First-principles data

tetragonal Cu2ZnIn (P4/mmm) | r²SCAN | In 5p PDOS per atom integrated over occupied states: 2.7 | occupied In 5p band centre relative to E_F: -4.19 eV